Simulation summary

[HISS] single Cl-for-O substitution in an amorphous oxide with cation composition In:Ga:Zn = 2:3:1, oxygen site, original nearest neighbors: Ga 1.83 Å, In 2.01 Å, In 2.33 Å (remark: a learned potential made the glass; not checked against measurements; one site in one model): reaction energy ΔE for V_O (charge 0) + ½Cl2 → filled site (charge +1) with EF at the conduction band minimum (negative if favourable) = -0.20 eV, reaction energy ΔE for V_O (charge +2) + ½Cl2 → filled site (charge +1) with EF at the conduction band minimum (negative if favourable) = -2.66 eV
[r²SCAN] single N-for-O substitution in an amorphous oxide with cation composition In:Ga:Zn = 4:2:3, O site originally coordinated by two Ga at 1.89 and 1.92 Å and two In at 2.29 and 2.30 Å (remark: a learned potential made the glass; not checked against measurements, and a related check on crystals missed; one site in one model): reaction energy ΔE for V_O (charge 0) + ½N2 → filled site (charge -1) with EF at the conduction band minimum (negative if favourable) = -0.35 eV, reaction energy ΔE for V_O (charge +2) + ½N2 → filled site (charge -1) with EF at the conduction band minimum (negative if favourable) = 0.80 eV
[r²SCAN] Cl on O's site in amorphous In-Ga oxide (In:Ga = 1:5), at an O site originally bonded to Ga at 1.84 Å, Ga at 1.84 Å, Ga at 1.92 Å (remark: a learned potential made the glass; not checked against measurements; one site in one model; includes a lasting rearrangement of the glass): reaction energy ΔE for V_O (charge 0) + ½Cl2 → filled site (charge +1) with EF at the conduction band minimum (negative if favourable) = -1.78 eV, reaction energy ΔE for V_O (charge +2) + ½Cl2 → filled site (charge +1) with EF at the conduction band minimum (negative if favourable) = -2.90 eV
[DD-PBE0] N-for-O substitution in amorphous Ga-Zn oxide with 1 Ga to every 1 Zn, on a threefold-coordinated O site with Ga (1.83, 1.88 Å) and Zn (1.99 Å) neighbors in the pristine host (remark: a learned potential made the glass; not checked against measurements, and a related check on crystals missed; one site in one model): reaction energy ΔE for V_O (charge 0) + ½N2 → filled site (charge -1) with EF at the conduction band minimum (negative if favourable) = -1.65 eV, reaction energy ΔE for V_O (charge +2) + ½N2 → filled site (charge -1) with EF at the conduction band minimum (negative if favourable) = -4.04 eV
[r²SCAN] N_O in low-density a-InGaZnO4 (5.24 g/cm³), on a threefold-coordinated O site with Ga (1.82, 1.89 Å) and Zn (2.03 Å) neighbors in the pristine host (remark: a learned potential made the glass; not checked against measurements, and a related check on crystals missed; one site in one model): reaction energy ΔE for V_O (charge 0) + ½N2 → filled site (charge -1) with EF at the conduction band minimum (negative if favourable) = 0.14 eV, reaction energy ΔE for V_O (charge +2) + ½N2 → filled site (charge -1) with EF at the conduction band minimum (negative if favourable) = 0.74 eV
[r²SCAN] N on O's site in amorphous In-Ga-Zn oxide (In:Ga:Zn = 2:1:1), at an O site originally bonded to Ga at 1.83 Å, Ga at 1.88 Å, In at 2.12 Å (remark: a learned potential made the glass; not checked against measurements, and a related check on crystals missed; one site in one model): reaction energy ΔE for V_O (charge 0) + ½N2 → filled site (charge -1) with EF at the conduction band minimum (negative if favourable) = 0.12 eV, reaction energy ΔE for V_O (charge +2) + ½N2 → filled site (charge -1) with EF at the conduction band minimum (negative if favourable) = 1.00 eV
[r²SCAN] single F-for-O substitution in an amorphous oxide with cation composition In:Ga:Zn = 3:1:1, oxygen site, original nearest neighbors: Ga 1.83 Å, In 2.07 Å, In 2.20 Å (remark: a learned potential made the glass; not checked against measurements; one site in one model): reaction energy ΔE for V_O (charge 0) + ½F2 → filled site (charge +1) with EF at the conduction band minimum (negative if favourable) = -4.45 eV, reaction energy ΔE for V_O (charge +2) + ½F2 → filled site (charge +1) with EF at the conduction band minimum (negative if favourable) = -4.19 eV
[HSE06] N-for-O substitution in amorphous In-Zn oxide with 1 In to every 2 Zn, O site originally coordinated by two Zn at 1.95 and 2.03 Å and two In at 2.12 and 2.51 Å (remark: a learned potential made the glass; not checked against measurements, and a related check on crystals missed; one site in one model): reaction energy ΔE for V_O (charge 0) + ½N2 → filled site (charge -1) with EF at the conduction band minimum (negative if favourable) = 1.24 eV, reaction energy ΔE for V_O (charge +2) + ½N2 → filled site (charge -1) with EF at the conduction band minimum (negative if favourable) = 1.57 eV
[DD-PBE0] Cl-for-O substitution in amorphous In-Ga oxide with 3 In to every 1 Ga, O site originally coordinated by two Ga at 1.89 and 1.98 Å and two In at 2.15 and 2.45 Å (remark: a learned potential made the glass; not checked against measurements; one site in one model): reaction energy ΔE for V_O (charge 0) + ½Cl2 → filled site (charge +1) with EF at the conduction band minimum (negative if favourable) = -1.59 eV, reaction energy ΔE for V_O (charge +2) + ½Cl2 → filled site (charge +1) with EF at the conduction band minimum (negative if favourable) = -0.59 eV
[HISS] F-for-O substitution in amorphous Ga-Zn oxide with 1 Ga to every 2 Zn, at an O position whose bonds to Zn were 1.95, 1.97, 2.00 and 2.02 Å long before the defect was created (remark: a learned potential made the glass; not checked against measurements; one site in one model): reaction energy ΔE for V_O (charge 0) + ½F2 → filled site (charge +1) with EF at the conduction band minimum (negative if favourable) = -4.59 eV, reaction energy ΔE for V_O (charge +2) + ½F2 → filled site (charge +1) with EF at the conduction band minimum (negative if favourable) = -5.82 eV
[r²SCAN] substitutional fluorine impurity (F_O) in amorphous Ga2O3, O site originally coordinated by three Ga atoms at 1.82, 1.84 and 1.89 Å (remark: a learned potential made the glass; not checked against measurements; one site in one model): reaction energy ΔE for V_O (charge 0) + ½F2 → filled site (charge +1) with EF at the conduction band minimum (negative if favourable) = -3.80 eV, reaction energy ΔE for V_O (charge +2) + ½F2 → filled site (charge +1) with EF at the conduction band minimum (negative if favourable) = -4.65 eV
[HSE06] single F-for-O substitution in an amorphous oxide with cation composition In:Ga:Zn = 5:1:6, site average (remark: a learned potential made the glass; not checked against measurements; the sites that gave a value needn't be typical): reaction energy ΔE for V_O (charge +2) + ½F2 → filled site (charge +1) with EF at the conduction band minimum (negative if favourable) = -4.17 eV